First-principles data

the intermediate in the aqueous cleavage of the Si-O bond of Si(CH3)2(OH)-OSi(OH)3 (a cluster model of a low-k organosilicate) by water (helped by H3PO4) (3 further explicit waters, etchant at 1 mol/L, associative path; at this point: adduct) was studied in ωB97M-V/SMD//B3LYP-D4, where its Wiberg bond order (WBO) of the silicon–oxygen bond to the leaving group equals 0.34, its net atomic charge of the silicon centre from intrinsic atomic orbitals equals 1.65 e and its net atomic charge of the leaving O from IAO population analysis equals -0.86 e.

Within RPBE//rev-vdW-DF2, CCHCHC(ads) → CCHCC(ads) + H(ads) on the W(110) surface (remark: not checked against measurements) is found to have a reaction energy at infinite separation of the adsorbed species of 0.05 eV.

the gas-phase ion-pair formation e⁻ + FeCp(CO)2 → FeCp(CO)⁻ + CO⁺ + e⁻ was studied in PBE0-D3(BJ)//ωB97X-D3(BJ) (remark: not checked against measurements), where its 0 K thermochemical limit for the reaction equals 14.75 eV.

Within DFT (PBEsol), a kink in the A-type step on the (111) surface of Cu (space group Fm3̄m, #225) (unreconstructed (15 13 23) stepped surface with a kink every 11.4 Å and 8.3 Å terraces, averaged across the Cu atoms having 7 neighbors inside a 3.03 Å radius) is found to have a displacement u_⊥ from the bulk lattice site (normal to the vicinal plane, positive outwards) of -0.13 Å, a mean bond-length relaxation (d − d_bulk)/d_bulk of -2.0 % and an occupied d-band center relative to the Fermi level of -2.42 eV.